DFT results

| compound | space group | case | functional | remark | result |
|---|---|---|---|---|---|
| N₄Si₃ | - | knocked-on nitrogen atom, β-Si₃N₄ structure, PKA off the threefold axes with 3 Si neighbors, 182-atom supercell, 0 K, recoil direction [-0.17 0.03 0.14 1], 56° from the direction to a bonded neighbor, impact parameter 1.4 Å with the Si atom 1.0 Å ahead, single trajectory, PKA energy 20.6 eV | r2SCAN molecular dynamics | - | potential energy over the perfect crystal's (at 2.67 fs) 2.09 eV; potential energy over the perfect crystal's (at 4.02 fs) 3.84 eV; potential energy over the perfect crystal's (at 5.41 fs) 5.42 eV; potential energy over the perfect crystal's (at 7.64 fs) 7.30 eV; potential energy over the perfect crystal's (at 11.77 fs) 10.08 eV; potential energy over the perfect crystal's (at 17.56 fs) 11.05 eV |
| O₂Si | - | knocked-on silicon atom, α-quartz structure, bonded to 4 O, 180-atom cell at 0 K, kicked about 3° off the line of one of its bonds, away from that neighbour, 66° from pointing at a bonded neighbour, 68° from the c axis, on a line that passes 1.4 Å from the Si atom 4.7 Å ahead, one trajectory after a recoil of 39.1 eV | r2SCAN molecular dynamics | - | potential energy over the perfect crystal's (at 414.77 fs) 19.02 eV |
| Si | #227 | knocked-on silicon atom, single 35.7 eV recoil along [-1 -0.52 -0.09] in a 144-atom cell at 0 K, 4-fold Si coordination, launched 43° from the vector to a bonded neighbour, initial line of flight passing 1.2 Å from the Si atom 3.7 Å ahead | RPBE on r2SCAN geometries | not checked against measurements | potential energy over the perfect crystal's (at the trajectory's highest frame) 23.82 eV |
| Al₂O₃ | - | knocked-on oxygen atom, corundum lattice, 190-atom box at 0 K, 56.3 eV transferred to an atom with 4 bonds to Al, knock-on direction roughly 3° from [10-10], 39° from heading straight at a bonded atom, O atom 2.9 Å ahead lying 0.2 Å off the initial line of flight, single simulation | r2SCAN molecular dynamics | - | potential energy over the perfect crystal's (at 2.59 fs) 5.02 eV; potential energy over the perfect crystal's (at 3.91 fs) 10.67 eV; potential energy over the perfect crystal's (at 5.78 fs) 14.38 eV; potential energy over the perfect crystal's (at 8.32 fs) 17.61 eV; potential energy over the perfect crystal's (at 12.29 fs) 17.21 eV; potential energy over the perfect crystal's (at 18.98 fs) 26.54 eV |
| MgO | #225 | knocked-on oxygen atom, primary knock-on atom with 6 bonds to Mg, given 20.6 eV of kinetic energy roughly 3° from [110], 44° from head-on with a bonded neighbor, aimed 0.2 Å wide of the O atom 3.0 Å ahead, one 184-atom simulation at 0 K | PBEsol on r2SCAN geometries | not checked against measurements | potential energy over the perfect crystal's (at the trajectory's highest frame) 15.30 eV |
| C | #227 | knocked-on carbon atom, one simulation of a primary knock-on atom with 4 bonds to carbon, 0 K cell of 184 atoms, launched with 32.6 eV roughly 3° off [-1-1-1] and 69° from head-on toward a bonded neighbor, launch line passing 0.2 Å from the carbon atom 4.6 Å ahead | HSE06 on r2SCAN geometries | not checked against measurements | potential energy over the perfect crystal's (at the trajectory's highest frame) 28.56 eV |
| AlN | #186 | knocked-on nitrogen atom, wurtzite, coordinated by 4 Al, 192-atom supercell at 0 K, recoil direction about 3° from [11-20] and 38° from the direction to a bonded neighbor, impact parameter 0.2 Å with the N atom 3.1 Å ahead, single trajectory at a recoil energy of 20.6 eV | r2SCAN molecular dynamics | - | potential energy over the perfect crystal's (at 26.7 fs) 15.13 eV; potential energy over the perfect crystal's (at 40.75 fs) 16.22 eV; potential energy over the perfect crystal's (at 58.26 fs) 16.93 eV; potential energy over the perfect crystal's (at 88.86 fs) 16.32 eV; potential energy over the perfect crystal's (at 129.65 fs) 14.19 eV; potential energy over the perfect crystal's (at 194.29 fs) 14.18 eV |
| Ge | Fd-3m | recoiling Ge atom, bonded to 4 Ge, 144-atom cell at 0 K, kicked along [-1 -0.32 -0.49], 54° from pointing at a bonded neighbour, on a line that passes 0.6 Å from the Ge atom 4.7 Å ahead, one trajectory after a recoil of 14.3 eV | HSE06 on r2SCAN geometries | not checked against measurements | potential energy over the perfect crystal's (at the trajectory's highest frame) 12.30 eV |
| AsGa | #216 | knocked-on arsenic atom, 144-atom simulation box at 0 K, individual trajectory at recoil energy 14.3 eV, 4 bonded Ga neighbours, impulse along [0.75 0.4 1] at 54° to the direction towards one of them, As atom 3.8 Å forward along the recoil axis and 1.3 Å off it | RPBE on r2SCAN geometries | not checked against measurements | potential energy over the perfect crystal's (at the trajectory's highest frame) 11.01 eV |
| SiGe | F-43m | recoiling Si atom, bonded to 4 Ge, 144-atom cell at 0 K, kicked along [0.27 -0.77 1], 48° from pointing at a bonded neighbour, on a line that passes 1.0 Å from the Si atom 3.8 Å ahead, one trajectory after a recoil of 11.9 eV | r2SCAN molecular dynamics | - | potential energy over the perfect crystal's (at 37.53 fs) 7.00 eV; potential energy over the perfect crystal's (at 55.14 fs) 8.70 eV; potential energy over the perfect crystal's (at 83.97 fs) 9.35 eV; potential energy over the perfect crystal's (at 123.71 fs) 9.97 eV; potential energy over the perfect crystal's (at 188.3 fs) 9.36 eV; potential energy over the perfect crystal's (at 277.73 fs) 8.94 eV |
| CSi | #186 | knocked-on silicon atom, single 20.6 eV recoil event, 4H structure, one of the nonequivalent lattice sites, 4-fold coordinated by C, 192-atom simulation cell, T = 0 K, initial velocity along [1 -0.01 -0.99 -0.23] at 4° to a nearest-neighbor direction, aimed 0.1 Å wide of the C atom 1.9 Å ahead | DFT-r2SCAN | not checked against measurements | potential energy over the perfect crystal's (at the trajectory's highest frame) 17.47 eV |
| HfO2 | - | recoiling O atom, monoclinic baddeleyite structure, axes a < b < c, β = 99°, bonded to 3 Hf, 192-atom cell at 0 K, kicked along [0.79 -1 0.68], 33° from pointing at a bonded neighbour, on a line that passes 1.0 Å from the O atom 2.6 Å ahead, one trajectory after a recoil of 29.7 eV | DFT-r2SCAN | not checked against measurements | potential energy over the perfect crystal's (at the trajectory's highest frame) 20.63 eV |